When a Ga atom (neighbours O at 1.89, 1.89, 1.90 and 2.16 Å; H at 1.69 Å; nearest metal Ga at 3.09 Å; 1.69 Å from the defect) at interstitial H (charge -1; as H on metal; nearest metals Ga at 1.7 Å, In at 2.2 Å, In at 2.8 Å, Ga at 2.9 Å and Ga at 3.1 Å) in indium gallium oxide (amorphous, 2 In per 1 Ga) is calculated with r²SCAN (remark: such values missed their lab check; a learned potential made the glass; the structure isn't a minimum in HSE06; usually not the lowest form at this charge), the C_Q (e²qQ/h) of ⁷¹Ga is -7.4 MHz and the electric field gradient asymmetry parameter is 0.80.

We ran HSE06 ΔSCF on r2SCAN+rVV10 geometries on a surface Al atom (bonded to 5 O, and to O of the adsorbate; 0.2 Å below the adsorbate-free surface's top heavy atom; one of 2 alike) beside reacted acetic acid (split into C2H3O2 (on Al) and H (on O)) on pristine (1-102) facet of α-phase Al2O3 (coverage 0.82 × 10¹⁴ cm⁻²) (remark: its calibration, in a metal, may not carry over; other products may be lower) and found that its binding energy E_b of the aluminum 2p3/2 level with respect to the vacuum level of the surface without adsorbates (calibrated to one measured line) is 79.24 eV.

We ran HSE06-D3(BJ)//r2SCAN+rVV10 on the reaction Si-H* + TaCl5 → Si-Cl* + TaHCl4 (ligand's swap with surface hydrogen) on (2×1) dimer reconstruction of silicon (100) bearing one chemisorbed hydrogen atom on each dimer atom (calculated in a cell of 1.18 square nanometers) (remark: its k-points omit Γ, so the gap may be too wide) and found that its calculated band gap of the thin slab before the reaction step (surface states included) is 2.12 eV, its top of the slab's occupied states referenced to vacuum before the step is -5.50 eV, its slab ε_LUMO referenced to the vacuum level (before reaction) is -3.38 eV, its calculated thin-slab E_g at the TS including surface states is 1.70 eV, its calculated E_LUMO − E_HOMO of the thin slab after the step (surface states counted, any volatile product removed) is 2.10 eV and its vacuum-referenced highest occupied level of the reacted slab once any volatile product has desorbed is -5.72 eV.

We ran r2SCAN ΔSCF on the vacancy–Ca complex (v_O–Ca_La) in rhombohedral LaAlO3 [R-3c] (charge +1, atom: Ca with 11 O at 2.44 to 2.87 Å and 2 Al at 3.12 to 3.13 Å, part of the defect) (remark: such values missed their lab check, which had only other elements) and found that its ΔE_B(Ca 2p) relative to Ca_La (q = -1) is 0.21 eV, its Ca 2p BE shift due to initial-state effects, relative to the Ca-on-La defect at q = -1 is 0.20 eV and its final-state relaxation contribution to the Ca 2p BE shift (reference: Ca on the La sublattice at charge -1) is 0.01 eV.

We ran r2SCAN with semicore states on an In atom (bonded to 5 O at 2.09 to 2.29 Å) in amorphous oxide with a metal composition of In:Ga:Zn = 2:3:1 (pristine structure from quench run 7) (remark: such values missed their lab check, which had only other elements; a learned potential made the glass) and found that its ¹¹⁵In C_Q is 151 MHz.

We ran transition-state theory with Eckart tunneling on ωB97M-V//ωB97X-D3(BJ) on the gas-phase oxidative addition of Si2H6 to Mo(CH2CHCHCH2)2 to form Mo(CH2CHCHCH2)2(SiH3)2 (remark: this method missed its lab check on rates; needs a change of spin, so may be far slower; may be far slower at low pressure; a path in another spin may be far faster) and found that its log10 of the fraction of collisions that react via the triplet pathway at 100 °C in the high-pressure limit is -9.7, its log10 of the fraction of collisions that react via the triplet pathway at 200 °C in the high-pressure limit is -8.9, its log10 of the fraction of collisions that react via the triplet pathway at 300 °C in the high-pressure limit is -8.3 and its log10 of the fraction of collisions that react via the triplet pathway at 400 °C in the high-pressure limit is -7.9.

We ran rev-vdW-DF2 on adsorbed RuH2(PF3) on Al/Ru-terminated RuAl(110) (remark: a ligand is bound by another atom than usual; some starts fell apart, so it may be short-lived) and found that its longest ruthenium-hydrogen bond length in the adsorbate is 1.75 Å.

When substitutional B on the Be site in α-BeO (total spin moment of 1 μB in the 0 charge state and 0 μB in the -1 charge state) is calculated with HSE06 (remark: one charge is never the lowest (negative U); such energies were too low in their lab check), the vertical emission energy for radiative electron capture at charge state 0 is 0.37 eV, the optical ionization energy (vertical) for electron detrapping from charge -1 is 5.37 eV, the E_em^vert (h⁺ capture, initial q = -1) is 4.20 eV and the E_opt (vertical), hole photoionization to the valence band from charge 0 is 9.20 eV.

We ran PBEsol on HSE06 geometries on an Au interstitial defect in wurtzite GaN [P6_3mc] (charge +2, spin 1/2, about Cs symmetry, nucleus: Ga with 4 N at 1.94 to 1.96 Å, 3.24 Å from the atom with the most spin) (remark: the isotropic part lacks core polarization) and found that its Fermi contact term for ⁶⁹Ga is -7.65 MHz and its axial hyperfine coupling constant b of ⁶⁹Ga (with A∥ = a + 2b) is 0.45 MHz.

When the O–H complex (O_i–H_i) in m-HfO2 (M_tot = 1 μ_B at q = +2, M_tot = 0 μ_B at q = +1, metastable state at q = +1) is calculated with HSE06 (remark: the pair isn't bound at some charges; one charge is only metastable), the transition level ε(+2/+1) measured from the VBM is 0.85 eV and the transition level ε(+2/+1) measured down from the CBM is 4.87 eV.

We ran HSE06-D3(BJ)//r2SCAN+rVV10 with a ωB97M-V cluster correction on the etch step (*O)3Si(OH) + HF(g) + H2O(g) → (*O)2SiF(OH) + *OH + H2O(g) (HF breaking the Si-O back bond, with H2O as the proton's relay) on amorphous SiO2 with 1.4 × 10¹⁴ free OH groups/cm² (initial coordination shell of the reacting Si: 4 O at 1.62, 1.63, 1.65 and 1.66 Å, scissile bond 1.66 Å, supercell area 1.45 nm²) (remark: r2SCAN+rVV10 missed its lab check on barriers; one patch of a glass that a learned potential made; one site of one small amorphous model; the surface is metastable, as it has a lower form) and found that its activation barrier relative to the adsorbed reactants is 0.67 eV.

When a Pbcn Hf0.5Zr0.5O2 (111) slab in vacuum (5 cation layers) (4.9 × 5.7 × 5.2 Å cell setting, Hf/Zr ordered in alternate layers, substitutional NH on 2 O site(s) per 48 Å² of each surface) is calculated with r2SCAN+rVV10 (remark: not checked against measurements; it may have no barrier to the lower form; only metastable), the surface energy per unit area (mean of both faces, relative to the crystal and free NH3 and H2O at 0 K) is 2.4 J m⁻², the relative energy (references: monoclinic P21/c bulk, free NH3 and free H2O, 0 K) is 860.9 meV per cation and the energy relative to the most stable structure found for this film is 131 meV per cation.

We ran r2SCAN+rVV10 on a surface N atom (bonded to 2 Si, and to W of the adsorbate; 0.3 Å below the adsorbate-free surface's top heavy atom; one of 2 alike) beside the adsorbed product of the step WF5* → WF4* + F* (earlier: WF6 dissociates at its bond to F) on clean β-Si3N4(0001) surface (coverage 0.67 × 10¹⁴ cm⁻²) (remark: the surface is metastable, as it has a lower form; the product may have lower forms) and found that its shortest N–Si bond is 1.77 Å, its maximum bond distance r_max(N–Si) is 1.82 Å and its N–W(ads) bond length is 2.00 Å.

When (CH3)3CN on the Si-terminated tetragonal MoSi2(112) surface at an initial N coverage of 7.3 atoms/nm² (1.24 nm² of surface per periodic cell) is calculated with r2SCAN+rVV10//rev-vdW-DF2 (remark: the same calculation in rev-vdW-DF2 missed its lab check on clean surfaces; the surface itself rearranges; an adsorbed state may be short-lived; the layer has a lower arrangement that the search missed; may include a further rebuilding of the surface), the formation energy E_f with respect to gaseous CH4, NH3 and H2 is 2.00 eV.

When the removal of one surface atom as SrBr2(g) on hydroxylated, reconstructed SrO-terminated (001) surface of tetragonal SrTiO3, with OH bridging two Sr and lattice OH, after replacing 5.0 OH per nm² by Br (simulation cell with a 1.21 nm² cross-section parallel to the surface) is calculated with rev-vdW-DF2//r2SCAN+rVV10 (remark: not checked against measurements; a rebuilt layer, which a real surface needn't reach; an upper bound), the minimum removal energy over the sites sampled, any ligands coming from the surface is 3.59 eV.

When a zero-bias junction of FE Hf0.5Zr0.5O2(001) (Pca2_1) with O-terminated RuO2(100) on both sides (8 cation planes thick, ordered alloy, rutile RuO2 strained to fit the film, abrupt single-domain model, polarization counted from cubic fluorite, with 1/2 O added and 1/2 H added for each outermost cation at its top interface, polarized toward the top interface, planes counted from the interface that the polarization points away from) is calculated with r2SCAN+rVV10 (remark: not checked against measurements), the cation ⟨q_Bader⟩ in cation layer 1 is 2.66 e, the cation ⟨q_Bader⟩ in cation layer 2 is 2.67 e, the cation ⟨q_Bader⟩ in cation layer 3 is 2.67 e, the cation ⟨q_Bader⟩ in cation layer 4 is 2.67 e, the cation ⟨q_Bader⟩ in cation layer 5 is 2.67 e and the cation ⟨q_Bader⟩ in cation layer 6 is 2.67 e.

When a surface O atom (bonded to 2 H and 3 Mg; donating an H bond to Cl, donating an H bond to O; 0.2 Å above the adsorbate-free surface's top heavy atom) beside intact adsorbed BCl3 on hydroxylated (111) surface of MgO with a bridging OH coverage of 13.1 nm⁻² (coverage 1.09 × 10¹⁴ cm⁻²) is calculated with PBEsol ΔSCF on r2SCAN+rVV10 geometries (remark: its lab check passed, but had no case like this; a bond of the surface opens), the binding energy E_b of the oxygen 1s level with respect to the vacuum level of the surface without adsorbates (calibrated to one measured line) is 536.24 eV and the O 1s CLS relative to the substrate component is 3.87 eV.

When CH3 adsorbed on CH3-covered Ru(10-15) (initial coverage 7.4 per nm²) (1.35 nm² of surface per periodic cell) is calculated with rev-vdW-DF2 (remark: this method missed its lab check on clean surfaces), the binding energy to the surface (negative if bound) is -1.70 eV and the adsorption energy difference from the bare surface (positive if weaker) is 0.93 eV.

We ran rev-vdW-DF2 on the reaction MoH2Cp2* → MoH2(Cp)* + (Cp)* on Mo(110) precovered with 1.7 (Cp) per nm² (1.75 nm² cell) (remark: this method missed its lab check on clean surfaces' barriers; the clean surface was searched harder than the layer) and found that its E_TS(covered) − E_TS(clean), both relative to the gas phase is 0.46 eV.

We ran r2SCAN+rVV10//rev-vdW-DF2 on the decomposition of ScBr3* to ScBr2* + Br* over Al/Sc-terminated Al3Sc(111) in the presence of coadsorbed CH3 (8.6 nm⁻²) (1.16 nm² of surface per periodic cell) (remark: the same calculation in rev-vdW-DF2 missed its lab check on clean surfaces' barriers; the layer rearranges into a higher form than its reference, and a lower one may exist; the barrier may be too high, as the path starts above the reactants' lowest state; the saddle has no imaginary mode on a rigid slab) and found that its forward barrier E_a,fwd, referenced to the adsorbed reactant is 1.75 eV.

We ran HSE06 on the S–Hf complex (S_N–Hf_Al) in 2H-AlN (charge 0, spin 1, about C3v symmetry, nucleus: Hf with 4 N at 2.10 to 2.45 Å and 1 S at 2.40 Å, part of the defect and with the most spin) (remark: hardly checked against measurements for such a metal; the orbital term is left out, and may be large; the isotropic part lacks core polarization) and found that its ¹⁷⁷Hf A-tensor eigenvalue of smallest magnitude is -32.5 MHz, its ¹⁷⁷Hf HFC principal value A_ii (second largest in magnitude) is -45.6 MHz and its largest-magnitude principal value of the ¹⁷⁷Hf hyperfine tensor is -45.6 MHz.

When Ca-doped GaN (P63mc, 6.25% of Ga sites substituted, 2.7×10²¹ cm⁻³) (periodic charge-neutral doping, pristine r2SCAN lattice constants, SOC not included) is calculated with HSE06 on r2SCAN geometries (remark: not checked against measurements; the valence band edge is ill-defined), the doping-induced energy shift of the lowest VBM sublevel, minority spin is -0.093 eV, the lowest E_v sublevel spectral weight (minority spin) is 71 %, the doping-induced energy shift of the second-lowest VBM sublevel, minority spin is 0.819 eV and the VBM spectral weight in the second lowest of its split levels (minority spin) is 21 %.

We ran HISS on hydrogen interstitial (H_i) in a-In-Ga-Sn-O with In:Ga:Sn = 4:1:1 (155-atom cell, configuration 6) (remark: a learned potential made the glass; not checked against measurements) and found that its +1/-1 charge-state transition level measured downward from the CBM (each charge at its preferred site, non-hydride configurations excluded at -1) is -1.07 eV and its (+1/-1) charge transition level below the conduction band minimum, between the most stable site of each charge state is -0.43 eV.

We ran r2SCAN+rVV10 on rescaled r2SCAN geometries on a F interstitial defect in WC [P-6m2] (F incorporated from HF with loss of H2, at its preferred site coordinated to 3 W and 6 C) (remark: not checked against measurements) and found that its heat of solution without zero-point correction is 5.03 eV and its energy of dissolution (r2SCAN ZPVE included) is 5.04 eV.

When the reaction N2H4* → 2 NH2* on Rh(211) precovered with 1.7 hfac per nm² (1.78 nm² cell, hfac: hexafluoroacetylacetonate) is calculated with harmonic transition-state theory on rev-vdW-DF2 (remark: this method missed its lab check on clean surfaces' barriers; the layer rearranges into a higher form than its reference, and a lower one may exist; the layer has a lower arrangement that the search missed; the search may have missed a lower arrangement of the layer), the log10 k_fwd (s⁻¹) at 200 °C is 8.8, the log10 k_fwd (s⁻¹) at 300 °C is 9.7 and the log10 k_fwd (s⁻¹) at 400 °C is 10.3.

When the O atom (of those within 4 Å) whose 1s level changes most at an O vacancy (charge 0) in amorphous oxide with a metal composition of In:Ga:Zn = 1:2:1 is calculated with r²SCAN (remark: such values missed their lab check; a learned potential made the glass; some sites include a lasting rearrangement of the glass), the mean absolute nuclear quadrupole coupling constant C_Q of oxygen-17 across the 4 sites bonded to 1 indium and 2 gallium neighbours is 5.52 MHz, the average absolute quadrupolar coupling constant C_Q of O-17, 9 sites bonded to 1 In, 1 Ga and 1 Zn is 5.12 MHz and the average absolute quadrupolar coupling constant C_Q of O-17, 3 sites bonded to 1 In, 1 Ga and 2 Zn is 2.37 MHz.

When substitutional Ir on the Cd site in wurtzite CdS [P6_3mc] is calculated with HSE06, the zero-phonon line (ZPL) for electron capture at q = +1 is 1.25 eV, the d_FC (electron capture, initial charge state +1) is 0.44 eV, the mean phonon energy of the q → q − 1 electron-capture transition with q = +1 is 32 meV, the Huang–Rhys factor (lower bound) for electron capture in the +1 charge state is 13.8, the classical barrier height E_b for radiationless electron capture at defect charge +1 is 0.38 eV and the vertical emission energy for radiative electron capture by the +1 state is 0.81 eV.

When the SiH2Cl2* → SiHCl2* + H* step on a RhSi(011) surface (MnP type, b < a < c) terminated by Si and precovered with 12.6 Si atoms per nm² (1.58 nm² of surface per periodic cell) is calculated with rev-vdW-DF2 (remark: this method missed its lab check on clean surfaces' barriers; the search may have missed a lower arrangement of the layer), the forward barrier E_a,fwd, referenced to the adsorbed reactant is 0.45 eV, the reverse barrier height, E_b,rev, from products at infinite separation on the surface is 1.20 eV and the apparent activation barrier, referenced to the gas-phase reactant is 0.03 eV.

When an Be atom inserted into amorphous TaB2 (initially placed in the largest voids and relaxed, averaged over sites) is calculated with r²SCAN (remark: not checked against measurements; a learned potential made the glass), the solution energy with bulk beryllium as the reference state is -0.03 eV.

We ran r2SCAN+rVV10//rev-vdW-DF2 on the decomposition of surface-bound CF3CHO to surface-bound CF3CO and H on Ir(111) with 2.9 coadsorbed I atoms per nm² (1.03 nm² of surface per periodic cell) (remark: the same calculation in rev-vdW-DF2 missed its lab check on clean surfaces' barriers; only an estimate, as no saddle converged) and found that its forward barrier E_a,fwd, referenced to the adsorbed reactant is 0.04 eV and its reverse barrier height, E_b,rev, from products at infinite separation on the surface is 0.62 eV.

We ran r²SCAN on B on Si's site near the interface of nitrided SiO2 on 4H-SiC(11-20) (1.9 Å into the 4H-SiC from interface 1) (remark: one site in one model; shallow levels aren't counted) and found that its thermodynamically stable charge state with E_F at the 4H-SiC valence band maximum is 0.00 e and its lowest-formation-energy charge state at the 4H-SiC conduction band minimum is -1 e.

We ran transition-state theory on r2SCAN+rVV10 on the reaction Ge-S + HCl → Ge-Cl + H-S of one molecule with one Ge-S bond in GeS2 glass (site selected as typical, Ge–S distance 2.22 Å, first shell of 4 S for the attacked Ge and 2 Ge for the leaving S, Ge–S–Ge = 106°) (remark: not checked against measurements; a learned potential made the glass; may be several orders of magnitude too high; no tunnelling or back reaction) and found that its log10 of the rate constant in s⁻¹ from the pre-reaction complex at 25 °C is -7.1 and its lg r at 25 °C (reaction frequency r per bond in s⁻¹, gas uptake equilibrated at 1 bar) is -8.6.